Simulation summary

iridarsenite (IrAs2) (No. 14) by PET-OMAD-S (machine-learned potential) => isotropic shear modulus μ (Hill approximation) 94.04 GPa, aggregate Young's modulus Y (VRH) 234.2 GPa, Voigt-Reuss-Hill Poisson ratio ν_VRH 0.245, polycrystalline longitudinal elastic wave velocity vl 5.075 km s⁻¹, isotropic aggregate VS 2.948 km s⁻¹, Debye characteristic temperature from elastic data 375.1 K
SrYAgSe3 (No. 12) by PET-MAD-S 1.6 (machine-learned potential) => isotropic shear modulus μ (Hill approximation) 23.21 GPa, aggregate Young's modulus Y (VRH) 60.52 GPa, Voigt-Reuss-Hill Poisson ratio ν_VRH 0.304, polycrystalline longitudinal elastic wave velocity vl 3.879 km s⁻¹, isotropic aggregate VS 2.059 km s⁻¹, Debye characteristic temperature from elastic data 230.2 K
Sn2GeS5Se (No. 156) by rVV10 => isotropic shear modulus μ (Hill approximation) 18.72 GPa, aggregate Young's modulus Y (VRH) 48.04 GPa, elastic constant C11 107.9 GPa, elastic constant C12 37.75 GPa, elastic constant C13 18.17 GPa, elastic constant C33 32.75 GPa
ZnIn3AsTe4 (No. 1) by PET-OMAD-S (machine-learned potential) => isotropic shear modulus μ (Hill approximation) 17.70 GPa, aggregate Young's modulus Y (VRH) 44.46 GPa, Voigt-Reuss-Hill Poisson ratio ν_VRH 0.256, polycrystalline longitudinal elastic wave velocity vl 3.050 km s⁻¹, isotropic aggregate VS 1.746 km s⁻¹, Debye characteristic temperature from elastic data 182.6 K
Ti3Zn2Al (Cmmm) by MACE-MPA-0 (machine-learned potential) => isotropic shear modulus μ (Hill approximation) 61.69 GPa, aggregate Young's modulus Y (VRH) 158.3 GPa, Voigt-Reuss-Hill Poisson ratio ν_VRH 0.283, polycrystalline longitudinal elastic wave velocity vl 6.210 km s⁻¹, isotropic aggregate VS 3.413 km s⁻¹, Debye characteristic temperature from elastic data 451.9 K
LiLaScCd (No. 216) by PET-OMat-S (machine-learned potential) => isotropic shear modulus μ (Hill approximation) 13.89 GPa, aggregate Young's modulus Y (VRH) 37.40 GPa, elastic constant C11 49.03 GPa, elastic constant C12 36.40 GPa, elastic constant C44 23.35 GPa, Voigt-Reuss-Hill Poisson ratio ν_VRH 0.346
TaNbPd (No. 129) by PET-MAD-S 1.6 (machine-learned potential) => isotropic shear modulus μ (Hill approximation) 42.08 GPa, aggregate Young's modulus Y (VRH) 115.7 GPa, elastic constant C11 187.6 GPa, elastic constant C12 152.8 GPa, elastic constant C13 130.7 GPa, elastic constant C33 179.0 GPa
Cs3Rb3Cl2Br4 (No. 5) by HSE12 => isotropic shear modulus μ (Hill approximation) 6.31 GPa, aggregate Young's modulus Y (VRH) 16.16 GPa, maximum phonon frequency at Γ (simulation cell) 111.4 1/cm, Cs3ClBr2–Rb3ClBr2 mixing energy (Immm endmembers as reference) 4.638 meV/atom, Voigt-Reuss-Hill Poisson ratio ν_VRH 0.281, polycrystalline longitudinal elastic wave velocity vl 2.502 km s⁻¹
Ba3HfTi2O9 (No. 164) by SevenNet-0 (machine-learned potential) => isotropic shear modulus μ (Hill approximation) 96.98 GPa, aggregate Young's modulus Y (VRH) 242.2 GPa, elastic constant C11 295.0 GPa, elastic constant C12 97.95 GPa, elastic constant C13 92.01 GPa, elastic constant C33 292.7 GPa
Sc4As3Se (Cmmm) by PET-MAD-S 1.6 (machine-learned potential) => isotropic shear modulus μ (Hill approximation) 56.79 GPa, aggregate Young's modulus Y (VRH) 138.8 GPa, Voigt-Reuss-Hill Poisson ratio ν_VRH 0.222, polycrystalline longitudinal elastic wave velocity vl 5.699 km s⁻¹, isotropic aggregate VS 3.407 km s⁻¹, Debye characteristic temperature from elastic data 410.0 K
Cu2TiSTe2 (No. 12) by DFT-PBEsol => isotropic shear modulus μ (Hill approximation) 26.55 GPa, aggregate Young's modulus Y (VRH) 68.36 GPa, Voigt-Reuss-Hill Poisson ratio ν_VRH 0.288, polycrystalline longitudinal elastic wave velocity vl 3.812 km s⁻¹, isotropic aggregate VS 2.082 km s⁻¹, Debye characteristic temperature from elastic data 251.0 K
Al3As2Sb (No. 44) by DFT-PBEsol => isotropic shear modulus μ (Hill approximation) 35.25 GPa, aggregate Young's modulus Y (VRH) 89.58 GPa, Voigt-Reuss-Hill Poisson ratio ν_VRH 0.271, empirical-model Hv 5.323 GPa, polycrystalline longitudinal elastic wave velocity vl 5.348 km s⁻¹
Hg3ZnSe3Te (No. 160) by Stillinger-Weber (force field) => isotropic shear modulus μ (Hill approximation) 20.28 GPa, aggregate Young's modulus Y (VRH) 54.06 GPa, elastic constant C11 82.59 GPa, elastic constant C12 40.71 GPa, elastic constant C13 37.70 GPa, elastic constant C33 87.37 GPa
CrRu5 (Cmmm) by PET-OMat-S (machine-learned potential) => isotropic shear modulus μ (Hill approximation) 133.1 GPa, aggregate Young's modulus Y (VRH) 342.7 GPa, Voigt-Reuss-Hill Poisson ratio ν_VRH 0.288, polycrystalline longitudinal elastic wave velocity vl 6.258 km s⁻¹, isotropic aggregate VS 3.417 km s⁻¹, Debye characteristic temperature from elastic data 476.1 K
Mg2In2O5 (No. 160) by MACE-MPA-0 (machine-learned potential) => isotropic shear modulus μ (Hill approximation) 42.98 GPa, aggregate Young's modulus Y (VRH) 115.4 GPa, elastic constant C11 191.1 GPa, elastic constant C12 130.2 GPa, elastic constant C13 69.67 GPa, elastic constant C33 186.3 GPa
In2SnTe2S3 (No. 1) by DFT-PBEsol => isotropic shear modulus μ (Hill approximation) 6.91 GPa, aggregate Young's modulus Y (VRH) 17.78 GPa, maximum phonon frequency at Γ (simulation cell) 355.0 1/cm, Voigt-Reuss-Hill Poisson ratio ν_VRH 0.287, polycrystalline longitudinal elastic wave velocity vl 2.326 km s⁻¹, isotropic aggregate VS 1.270 km s⁻¹